Computed values

r²SCAN run on amorphous In-Ga-Zn oxide (In:Ga:Zn = 3:1:2), O atom (bonded to 2 In and 2 Zn; 3.54 Å from the defect) at an O vacancy holding one H (charge +1; as H on metal; the missing O was bonded to 3 In; nearest metals In at 2.0 Å, In at 2.3 Å, In at 2.5 Å, Zn at 3.6 Å and In at 3.7 Å) (remark: such values missed their lab check; a learned potential made the glass) finished: ¹⁷O QCC (C_Q) = 3.53 MHz, asymmetry parameter of the nuclear quadrupole interaction = 0.80
LAK on r2SCAN geometries run on non-crystalline In–Ga–Zn oxide with [In]:[Ga]:[Zn] = 2:1:1, O atom (bonded to 1 In, 1 Ga and 1 Zn at 1.84 to 2.03 Å), defect-free, quenched sample 3 (remark: such values missed their lab check; a learned potential made the glass) finished: ¹⁷O QCC (C_Q) = 3.44 MHz
HSE06 on r2SCAN geometries run on amorphous InGaZnO4 with a low mass density of 4.75 g cm⁻³, O atom (bonded to 1 In, 1 Ga and 1 Zn; 2.76 Å from the defect) at an O vacancy holding two H (charge 0; as two H on metals; the missing O was bonded to 1 In and 3 Zn; nearest metals Zn at 1.9 Å, In at 2.0 Å, Zn at 2.1 Å, Zn at 2.9 Å and Zn at 3.1 Å) (remark: such values missed their lab check; a learned potential made the glass) finished: ¹⁷O QCC (C_Q) = 4.94 MHz
LAK on r2SCAN geometries run on non-crystalline In–Ga–Zn oxide with [In]:[Ga]:[Zn] = 10:1:1, O atom (bonded to 4 In; 3.68 Å from the defect) at interstitial H (charge -1; as a hydroxyl; nearest metals In at 2.6 Å, Ga at 2.7 Å, In at 2.7 Å, In at 2.7 Å and In at 2.8 Å) (remark: such values missed their lab check; a learned potential made the glass; it may ionize in a larger cell; metals trap two of the electrons, and in HSE06 such forms are almost never as stable as charge +1) finished: ¹⁷O QCC (C_Q) = 1.87 MHz
LAK on r2SCAN geometries run on non-crystalline In–Ga–Zn oxide with [In]:[Ga]:[Zn] = 2:1:3, O atom (bonded to 2 In and 1 Ga; 3.84 Å from the defect) at interstitial H (charge -1; as a hydroxyl; nearest metals Zn at 2.5 Å, Zn at 2.5 Å, Zn at 2.6 Å, In at 2.7 Å and In at 2.7 Å) (remark: such values missed their lab check; a learned potential made the glass; metals trap two of the electrons, and in HSE06 such forms are almost never as stable as charge +1; includes a lasting rearrangement of the glass; the sign means little, as η is near 1) finished: ¹⁷O QCC (C_Q) = 4.33 MHz
LAK on r2SCAN geometries run on non-crystalline In–Ga–Zn oxide with [In]:[Ga]:[Zn] = 5:1:3, O atom (bonded to 2 In and 1 Ga; 3.47 Å from the defect) at an O vacancy (charge +2; the missing O was bonded to 2 In and 2 Zn; nearest metals In at 2.4 Å, Zn at 2.5 Å, Zn at 2.5 Å, In at 2.7 Å and Zn at 3.0 Å) (remark: such values missed their lab check; a learned potential made the glass) finished: ¹⁷O QCC (C_Q) = 5.06 MHz
HSE06 on r2SCAN geometries run on In-Ga-O in the amorphous phase (In:Ga at. ratio 3:1), O atom (bonded to 4 In; 3.98 Å from the defect) at an O vacancy holding one H (charge -1; as H on metal; the missing O was bonded to 3 In and 1 Ga; nearest metals Ga at 1.3 Å, In at 1.7 Å, In at 2.6 Å, In at 2.6 Å and In at 3.7 Å) (remark: such values missed their lab check; a learned potential made the glass; metals trap two of the electrons, and in HSE06 such forms are almost never as stable as charge +1) finished: ¹⁷O QCC (C_Q) = 1.71 MHz
LAK on r2SCAN geometries run on amorphous In-Ga-Zn oxide (In:Ga:Zn = 1:3:2), O atom (bonded to 1 In and 2 Ga; 2.93 Å from the defect) at interstitial H (charge +1; as a hydroxyl; nearest metals Ga at 2.4 Å, Zn at 2.5 Å, Ga at 2.9 Å, In at 3.0 Å and In at 3.0 Å) (remark: such values missed their lab check; a learned potential made the glass) finished: ¹⁷O QCC (C_Q) = 5.31 MHz
HSE06 on r2SCAN geometries run on Ga-Zn-O in the amorphous phase (Ga:Zn at. ratio 1:5), O atom (bonded to 4 Zn; 3.97 Å from the defect) at interstitial H (charge -1; as a hydroxyl; nearest metals Zn at 2.4 Å, Zn at 2.4 Å, Zn at 2.6 Å, Zn at 2.6 Å and Zn at 3.3 Å) (remark: such values missed their lab check; a learned potential made the glass; it may ionize in a larger cell; metals trap two of the electrons, and in HSE06 such forms are almost never as stable as charge +1; includes a lasting rearrangement of the glass; the sign means little, as η is near 1) finished: ¹⁷O QCC (C_Q) = 2.27 MHz
r²SCAN run on In-Zn-O in the amorphous phase (In:Zn at. ratio 5:1), O atom (bonded to 3 In and 1 Zn; 3.53 Å from the defect) at interstitial H (charge -1; as a hydroxyl; nearest metals In at 2.5 Å, In at 2.6 Å, In at 2.6 Å, In at 2.7 Å and In at 3.0 Å) (remark: such values missed their lab check; a learned potential made the glass; it may ionize in a larger cell; metals trap two of the electrons, and in HSE06 such forms are almost never as stable as charge +1; includes a lasting rearrangement of the glass) finished: ¹⁷O QCC (C_Q) = 3.04 MHz, asymmetry parameter of the nuclear quadrupole interaction = 0.57
r²SCAN run on amorphous In-Ga-Zn oxide (In:Ga:Zn = 1:4:1), O atom (bonded to 1 In and 2 Ga; 3.92 Å from the defect) at an O vacancy (charge +2; the missing O was bonded to 3 Ga; nearest metals Ga at 2.0 Å, Ga at 2.1 Å, Ga at 2.2 Å, Ga at 2.9 Å and Ga at 3.5 Å) (remark: such values missed their lab check; a learned potential made the glass; includes a lasting rearrangement of the glass) finished: ¹⁷O QCC (C_Q) = 4.88 MHz, asymmetry parameter of the nuclear quadrupole interaction = 0.49
r²SCAN run on In-Ga-O in the amorphous phase (In:Ga at. ratio 1:5), O atom (bonded to 3 Ga; 2.80 Å from the defect) at an O vacancy (charge +2; the missing O was bonded to 3 Ga; nearest metals Ga at 2.0 Å, Ga at 2.2 Å, Ga at 2.3 Å, Ga at 3.2 Å and Ga at 3.9 Å) (remark: such values missed their lab check; a learned potential made the glass) finished: ¹⁷O QCC (C_Q) = 5.40 MHz, asymmetry parameter of the nuclear quadrupole interaction = 0.20
HSE06 on r2SCAN geometries run on amorphous In-Ga-Zn oxide (In:Ga:Zn = 2:1:2), O atom (bonded to 2 In and 2 Zn; 2.85 Å from the defect) at an O vacancy holding two H (charge +2; as one H on metal and a hydroxyl; the missing O was bonded to 3 In and 1 Ga; nearest metals Ga at 1.8 Å, In at 2.3 Å, In at 2.5 Å, In at 2.5 Å and Ga at 3.6 Å) (remark: such values missed their lab check; a learned potential made the glass; the sign means little, as η is near 1) finished: ¹⁷O QCC (C_Q) = 1.22 MHz
HSE06 on r2SCAN geometries run on Ga-Zn-O in the amorphous phase (Ga:Zn at. ratio 1:1), O atom (bonded to 2 Ga and 1 Zn; to 2 Ga without the defect; 3.07 Å from the defect) at interstitial H (charge -1; as H on metal; nearest metals Zn at 1.6 Å, Ga at 2.6 Å, Zn at 2.6 Å, Zn at 3.0 Å and Ga at 3.1 Å) (remark: such values missed their lab check; a learned potential made the glass; usually not the lowest form at this charge; the sign means little, as η is near 1) finished: ¹⁷O QCC (C_Q) = 5.18 MHz
HSE06 on r2SCAN geometries run on Ga-Zn-O in the amorphous phase (Ga:Zn at. ratio 2:1), O atom (bonded to 3 Ga at 1.84 to 1.99 Å), defect-free, quenched sample 1 (remark: such values missed their lab check; a learned potential made the glass) finished: ¹⁷O QCC (C_Q) = 6.91 MHz
LAK on r2SCAN geometries run on non-crystalline In–Ga–Zn oxide with [In]:[Ga]:[Zn] = 1:1:2, O atom (bonded to 2 In and 2 Zn; 2.50 Å from the defect) at interstitial H (charge -1; as H on metal; nearest metals Zn at 1.8 Å, In at 1.9 Å, Zn at 2.9 Å, Ga at 3.0 Å and Zn at 3.2 Å) (remark: such values missed their lab check; a learned potential made the glass; usually not the lowest form at this charge) finished: ¹⁷O QCC (C_Q) = 2.77 MHz
HSE06 on r2SCAN geometries run on non-crystalline In–Ga–Zn oxide with [In]:[Ga]:[Zn] = 5:1:6, O atom (bonded to 2 In and 2 Zn; 2.91 Å from the defect) at an O vacancy holding two H (charge 0; as two H on metals; the missing O was bonded to 1 In and 3 Zn; nearest metals Zn at 1.9 Å, Zn at 1.9 Å, In at 2.1 Å, Zn at 2.2 Å and In at 3.6 Å) (remark: such values missed their lab check; a learned potential made the glass) finished: ¹⁷O QCC (C_Q) = 2.04 MHz
LAK on r2SCAN geometries run on amorphous In-Ga-Zn oxide (In:Ga:Zn = 1:1:4), O atom (bonded to 1 In, 1 Ga and 2 Zn at 1.84 to 2.37 Å), defect-free, quenched sample 2 (remark: such values missed their lab check; a learned potential made the glass) finished: ¹⁷O QCC (C_Q) = 2.91 MHz
LAK on r2SCAN geometries run on non-crystalline In–Ga–Zn oxide with [In]:[Ga]:[Zn] = 1:2:1, O atom (bonded to 2 In and 2 Zn; 3.17 Å from the defect) at an O vacancy (charge 0; the missing O was bonded to 1 In, 2 Ga and 1 Zn; nearest metals Ga at 1.6 Å, In at 1.6 Å, Zn at 1.9 Å, Ga at 3.2 Å and Ga at 3.2 Å) (remark: such values missed their lab check; a learned potential made the glass; includes a lasting rearrangement of the glass) finished: ¹⁷O QCC (C_Q) = -2.56 MHz
r2SCAN with semicore states run on amorphous In-Ga-Zn oxide (In:Ga:Zn = 2:3:1), O atom (bonded to 2 In and 2 Zn at 1.96 to 2.20 Å), defect-free, quenched sample 1 (remark: such values missed their lab check; a learned potential made the glass) finished: ¹⁷O QCC (C_Q) = -1.95 MHz
r²SCAN run on In-Ga-O in the amorphous phase (In:Ga at. ratio 1:2), O atom (bonded to 3 Ga at 1.83 to 2.08 Å), defect-free, quenched sample 2 (remark: such values missed their lab check; a learned potential made the glass) finished: ¹⁷O QCC (C_Q) = 3.99 MHz, asymmetry parameter of the nuclear quadrupole interaction = 0.25
HSE06 on r2SCAN geometries run on non-crystalline In–Ga–Zn oxide with [In]:[Ga]:[Zn] = 1:3:6, O atom (bonded to 1 In, 1 Ga and 2 Zn at 1.88 to 2.25 Å), defect-free, quenched sample 2 (remark: such values missed their lab check; a learned potential made the glass) finished: ¹⁷O QCC (C_Q) = -2.36 MHz
r2SCAN with semicore states run on non-crystalline In–Ga–Zn oxide with [In]:[Ga]:[Zn] = 4:2:3, O atom (bonded to 1 In, 1 Ga and 1 Zn at 1.84 to 2.10 Å), defect-free, quenched sample 4 (remark: such values missed their lab check; a learned potential made the glass) finished: ¹⁷O QCC (C_Q) = 4.54 MHz
LAK on r2SCAN geometries run on In-Zn-O in the amorphous phase (In:Zn at. ratio 1:1), O atom (bonded to 2 In and 2 Zn; 3.85 Å from the defect) at an O vacancy (charge +2; the missing O was bonded to 3 In and 2 Zn; nearest metals In at 2.0 Å, In at 2.4 Å, Zn at 2.5 Å, Zn at 2.7 Å and In at 2.7 Å) (remark: such values missed their lab check; a learned potential made the glass) finished: ¹⁷O QCC (C_Q) = 2.93 MHz